Simulation summary

Q: What does DFT-PBEsol give for Ta6V6PdPt3 (space group R3)?
A: The enthalpy of formation is -0.35 eV atom⁻¹.

Task: estimate the DFT-r2SCAN result for Mg₂Hg₂S₃Se (space group No. 166).
Answer: enthalpy of formation -0.82 eV atom⁻¹

Task: estimate the PET-OMAD-S (machine-learned potential) result for InGa₃N₃As (space group No. 160).
Answer: enthalpy of formation -0.31 eV atom⁻¹

Q: What does PET-OMat-S (machine-learned potential) give for Sb2Se5 (space group C2/m) (remark: doubtful: it includes the strain energy of another functional's geometry)?
A: The enthalpy of formation is -0.08 eV atom⁻¹.

Q: What does PET-OMat-S (machine-learned potential) give for Cs2SnClBr5 (space group I4mm)?
A: The enthalpy of formation is -1.46 eV atom⁻¹.

Task: estimate the DFT (LDA) result for rock-salt HgO (space group Fm-3m) (started as rocksalt).
Answer: enthalpy of formation -0.44 eV atom⁻¹
Experimentally, HgO (montroydite (red, orthorhombic), Pnma) has a formation enthalpy of -0.4707 eV/atom (298.15 K).

Task: estimate the DFT-r2SCAN result for Mn3Co4 (space group I4mm).
Answer: enthalpy of formation -0.10 eV atom⁻¹

Task: estimate the PET-OMat-S (machine-learned potential) result for In₂MoWN₆ (space group No. 146).
Answer: enthalpy of formation -0.02 eV atom⁻¹